{"formula": "hexagonal Hf₄AuGeN₂", "sg": "#187", "xc": "r2SCAN", "principal EFG component Vzz at the Ge site [×10²¹ V/m²]": -17.3, "η of the EFG at Ge": 0.00, "unsigned quadrupole coupling constant (QCC) of Ge [MHz]": 82.0, "highest Ge NQR frequency [MHz]": 13.7, "principal EFG component Vzz at the N site [×10²¹ V/m²]": -0.50, "η of the EFG at N": 0.00}
{"formula": "tetragonal TiNiIn₅", "sg": "#123", "xc": "r2SCAN", "principal EFG component Vzz at the Ti site [×10²¹ V/m²]": 0.71, "η of the EFG at Ti": 0.00, "unsigned quadrupole coupling constant (QCC) of Ti [MHz]": 4.23, "highest Ti NQR frequency [MHz]": 0.905, "principal EFG component Vzz at the Ni site [×10²¹ V/m²]": -0.27, "η of the EFG at Ni": 0.00}
{"formula": "monoclinic La₃Co₇B₂", "sg": "#12", "xc": "r2SCAN", "principal EFG component Vzz at the B site [×10²¹ V/m²]": -0.34, "η of the EFG at B": 0.21, "unsigned quadrupole coupling constant (QCC) of B [MHz]": 0.331, "highest B NQR frequency [MHz]": 0.167}
{"formula": "monoclinic zirconium nitride fluoride", "sg": "#14", "xc": "r2SCAN", "principal EFG component Vzz at the Zr site [×10²¹ V/m²]": 9.48, "η of the EFG at Zr": 0.64, "unsigned quadrupole coupling constant (QCC) of Zr [MHz]": 40.3, "highest Zr NQR frequency [MHz]": 11.3, "principal EFG component Vzz at the N site [×10²¹ V/m²]": -0.50, "η of the EFG at N": 0.85}
{"formula": "hexagonal La₃Mg₂Pt₃", "sg": "#193", "xc": "r2SCAN", "principal EFG component Vzz at the La site [×10²¹ V/m²]": 8.14, "η of the EFG at La": 0.67, "unsigned quadrupole coupling constant (QCC) of La [MHz]": 40.5, "highest La NQR frequency [MHz]": 8.27, "principal EFG component Vzz at the Mg site [×10²¹ V/m²]": -0.14, "η of the EFG at Mg": 0.00}
{"formula": "monoclinic FeNi₅Rh₄", "sg": "#12", "xc": "r2SCAN", "principal EFG component Vzz at the Fe site [×10²¹ V/m²]": 2.95, "η of the EFG at Fe": 0.72}
{"formula": "orthorhombic Ta₃MoCo₂", "sg": "#42", "xc": "r2SCAN", "principal EFG component Vzz at the Mo site [×10²¹ V/m²]": -1.66, "η of the EFG at Mo": 0.64, "unsigned quadrupole coupling constant (QCC) of Mo [MHz]": 0.881, "highest Mo NQR frequency [MHz]": 0.247, "principal EFG component Vzz at the Co site [×10²¹ V/m²]": 1.33, "η of the EFG at Co": 0.30}
{"formula": "MnSO4·H2O", "sg": "C2/c", "xc": "r²SCAN+U", "principal EFG component Vzz at the Mn site [×10²¹ V/m²]": 3.19, "η of the EFG at Mn": 0.15, "unsigned quadrupole coupling constant (QCC) of Mn [MHz]": 25.5, "highest Mn NQR frequency [MHz]": 7.60, "principal EFG component Vzz at the H site [×10²¹ V/m²]": 3.22, "η of the EFG at H": 0.08}
{"formula": "Cs2Ce2O5", "sg": "C2/m", "xc": "r2SCAN", "principal EFG component Vzz at the Cs site [×10²¹ V/m²]": -9.31, "η of the EFG at Cs": 0.93, "unsigned quadrupole coupling constant (QCC) of Cs [MHz]": 0.772, "highest Cs NQR frequency [MHz]": 0.150, "principal EFG component Vzz at the Ce site [×10²¹ V/m²]": 15.8, "η of the EFG at Ce": 0.18}
{"formula": "BaMgH3F", "sg": "Cmcm", "xc": "r2SCAN", "principal EFG component Vzz at the Ba site [×10²¹ V/m²]": 3.08, "η of the EFG at Ba": 0.35, "unsigned quadrupole coupling constant (QCC) of Ba [MHz]": 17.6, "highest Ba NQR frequency [MHz]": 8.96, "principal EFG component Vzz at the Mg site [×10²¹ V/m²]": 1.85, "η of the EFG at Mg": 0.30}
{"formula": "tetragonal ordered Ta₀.₅Nb₀.₅Al₃", "sg": "#123", "xc": "r2SCAN", "principal EFG component Vzz at the Ta site [×10²¹ V/m²]": -23.0, "η of the EFG at Ta": 0.00, "unsigned quadrupole coupling constant (QCC) of Ta [MHz]": 1760, "highest Ta NQR frequency [MHz]": 377, "principal EFG component Vzz at the Nb site [×10²¹ V/m²]": -8.76, "η of the EFG at Nb": 0.00}
{"formula": "orthorhombic Pd₂IrSe₂", "sg": "#72", "xc": "r2SCAN", "principal EFG component Vzz at the Se site [×10²¹ V/m²]": -11.7, "η of the EFG at Se": 0.27}